We ran r2SCAN+rVV10 on a Cl atom (bonded to 2 Zn of the surface; one of 2 alike) of the adsorbed product of the step HfCl3* → HfCl2* + Cl* (earlier: HfCl4 dissociates at its bond to Cl) on pristine wurtzite ZnO(10$\bar{1}$0) (adsorbed at a surface density of 0.75 × 10¹⁴ per cm²) (remark: the product may have lower forms) and found that its shortest Cl–Zn bond length to the surface is 2.27 Å, its distance from Cl to the farthest surface Zn atom bonded to it is 2.41 Å and its vertical distance above the highest heavy atom of the adsorbate-free surface is 2.2 Å.

We ran transition-state theory with Eckart tunneling on ωB97M-V//ωB97X-D3(BJ) on the gas-phase reaction HfCpCl3 + Si(NH2)4 → Hf(NH2)CpCl2 + SiCl(NH2)3 (second reactant: a molecular model of an amino group; surface modeled: silicon nitride) (remark: not checked against measurements; the pair has a much lower bound form, so the molecule may stay on the site instead; another of the model's groups binds in the highest saddle, which may lie too low; overstated, as the saddle lies below the reactants) and found that its log10 k at 100 °C (high-pressure limit, k in cm³ molecule⁻¹ s⁻¹) is -14.8, its log10 k at 200 °C (high-pressure limit, k in cm³ molecule⁻¹ s⁻¹) is -14.8, its log10 k at 300 °C (high-pressure limit, k in cm³ molecule⁻¹ s⁻¹) is -15.2 and its log10 k at 400 °C (high-pressure limit, k in cm³ molecule⁻¹ s⁻¹) is -15.4.

When the reaction O-H* + O-HfCl3* → (O)2HfCl2* + HCl (later ligand exchange; following O-H* + HfCl4 → O-HfCl3* + HCl; the grafted Hf is bonded to one O and one OH of the surface) on SiO$_2$(101) surface (α-cristobalite) bearing 4.9 OH/nm² as single silanols (1.63 nm² supercell) is calculated with r2SCAN+rVV10, the zero-point correction to the activation barrier is -0.15 eV and the change in zero-point energy on reaction to the separated products is -0.16 eV.

We ran r2SCAN on O_i in a-InGaZnO$_4$ (site where it relaxes to a peroxide ion in the 0 charge state, with one O coordinated to In at 2.16 and 2.40 Å and the other to Ga at 1.86 Å and In at 2.24 Å) (remark: a learned potential made the glass; not checked against measurements, and a related check on crystals missed; one site in one model) and found that its transition level (2-/0) above E$_v$ is 0.18 eV.

We ran HSE06-D3(BJ)//r2SCAN+rVV10 on the reaction SiCl4(g) → SiCl3* + Cl* (dissociative adsorption) at the two atoms of the upper terrace's last dimer (bare Si and bare Si) on otherwise H-passivated Si(001)-2×1 surface with rebonded SB steps (4.73 nm² supercell) (remark: not checked against measurements) and found that its adsorption energy of the reactant before it reacts (negative values mean binding) is -0.55 eV and its reaction energy from separated reactants to product is -2.67 eV.

When LiAg2Al (Fm-3m) is calculated with r2SCAN + Boltzmann transport with electron-phonon scattering (remark: this method missed its lab check on Hall coefficients for a constant mean free path), the ordinary Hall coefficient R$_0$ in the weak-field limit at 295 K (negative for electron-like carriers) is 0.544 ×10⁻¹⁰ m³/C and the Hall mobility limited by electron-phonon scattering at T = 295 K is 12 cm²/(V s).

We ran ωB97X-D3(BJ) on the homogeneous gas-phase protolytic reaction between NbBr$_5$ and HI producing NbBr$_4$I and HBr and found that its length of the first reactant's niobium–bromine bond undergoing reaction is 2.45 Å, its Mayer bond index for the Nb-Br bond that reacts in the first reactant is 1.16, its q$_{Hirshfeld}$(Nb) in the first reactant is 0.61 e, its H–I interatomic distance for the bond undergoing reaction in the second reactant is 1.61 Å and its H–I Mayer bond order in the second reactant (reacting bond) is 0.99.

When ruthenium diffusing by the vacancy mechanism in hafnium metal (P6$_3$/mmc, #194) (occupying the Hf lattice site, associated with a missing Hf atom) is calculated with RPBE on r2SCAN geometries (remark: the same calculation in r2SCAN missed its lab check on differences between solutes), the Q with thermal equilibrium vacancies is 2.85 eV and the E$_a$ for diffusion at constant c$_v$ is 0.61 eV.

We ran r2SCAN on a lithium atom occupying a gallium lattice site in beta-gallium sesquioxide (fourfold-coordinated (tetrahedral) Ga site, net charge -2) and found that its distance of the lithium atom from its nominal lattice position is 0.02 Å.

We ran r2SCAN+rVV10 on Pca2₁ HfO$_2$ with 3.12% Ce on the cation sites (zero stress, single Hf$_{31}$CeO$_{64}$ SQS cell, homogeneous polarization switching with polar and spacer layers interchanged) (remark: this method missed its lab check; another path to the same state is lower; real films switch at far lower fields) and found that its ideal coercive field from the steepest point of the switching energy profile, forward is 16.9 MV/cm and its homogeneous-switching coercive field from the path's steepest slope, backward is 16.9 MV/cm.

We ran HSE06 on r2SCAN geometries on an O atom (bonded to 2 In and 1 Ga; 3.96 Å from the defect) at an O vacancy holding one H (charge +1; as H on metal; the missing O was bonded to 2 In and 1 Ga; nearest metals In at 2.1 Å, In at 2.4 Å, Zn at 2.6 Å, Ga at 2.7 Å and Zn at 3.1 Å) in non-crystalline In–Ga–Zn oxide with [In]:[Ga]:[Zn] = 2:1:1 (remark: such values missed their lab check; a learned potential made the glass) and found that its ¹⁷O quadrupolar coupling constant C_Q is 5.32 MHz.

When an adlayer of Cp on Si-terminated tetragonal MoSi2(112) (supercell area of 1.65 nm²) is calculated with optB88-vdW//rev-vdW-DF2 (remark: not checked against measurements; the surface itself rearranges), the integral formation energy per adsorbate at 5.4 nm⁻², CH$_4$(g)/H$_2$(g) references is 5.68 eV.

When tetrakis(ethylmethylamido)hafnium adsorbed on a full inhibitor layer of butanal (bound by butanal → C4H8O*; 0.9 per nm²) on a-Si$_3$N$_4$ surface bearing 4.3 NH$_2$ groups and 4.3 NH groups per nm² (surface cell area 1.16 nm²) is calculated with transition-state theory on rev-vdW-DF2//r2SCAN+rVV10 (remark: not checked against measurements; crowded by its periodic images; one patch of a glass that a learned potential made; the slab has a lower form; with estimated vibrations), the k$_B$ T² d ln k$_{des}$/dT for molecular desorption at 250 °C is 1.07 eV, the log10 k$_{des}$ (k$_{des}$ in s⁻¹) for desorption of the intact molecule at 150 °C is 7.7, the log10 k$_{des}$ (k$_{des}$ in s⁻¹) for desorption of the intact molecule at 250 °C is 10.1 and the log10 k$_{des}$ (k$_{des}$ in s⁻¹) for desorption of the intact molecule at 350 °C is 11.8.

When the 14 O atoms (those within 4 Å of the defect) at an O vacancy (charge 0; the missing O was bonded to 2 In and 1 Zn; nearest metals In at 1.7 Å, Zn at 1.8 Å, In at 1.9 Å, In at 3.3 Å and Zn at 3.3 Å) in non-crystalline In–Ga–Zn oxide with [In]:[Ga]:[Zn] = 3:1:1 is calculated with r2SCAN (remark: not checked against measurements; a learned potential made the glass; it may ionize in a larger cell; includes a lasting rearrangement of the glass), the average defect-induced change in the initial-state O 1s binding energy of the same atoms is -0.05 eV.

When H$_3$PO$_4$-induced splitting of SiF$_3$-OSi(OH)$_3$ (SiO$_2$ model cluster) at its Si–O bond under aqueous conditions (3 added explicit waters, c(etchant) = 1 mol/L, along the associative path) is calculated with ωB97M-V/SMD//B3LYP-D4 (remark: this method missed its lab check), the electronic energy ΔE of the prereaction complex referenced to the free reactants is -56.7 kJ mol⁻¹, the electronic energy of TS1 (Si–O bond formation and H transfer) relative to the separated reactants is -56.8 kJ mol⁻¹, the relative electronic energy of the first intermediate (adduct, separated reactants = 0) is -74.8 kJ mol⁻¹, the ΔE‡_elec (separated reactants → TS2, Si–O bond formation) is -40.0 kJ mol⁻¹, the electronic energy of the second intermediate (adduct) relative to the isolated reactants is -67.3 kJ mol⁻¹ and the E$_{elec}$(TS3, H transfer) − ΣE_elec(isolated reactants) is -59.6 kJ mol⁻¹.

We ran B2GP-PLYP-D3(BJ)//ωB97X-D3(BJ) on the gas-phase dissociation TaCl4I → TaCl3I + Cl (remark: not checked against measurements) and found that its bond dissociation energy at 0 K is 3.70 eV.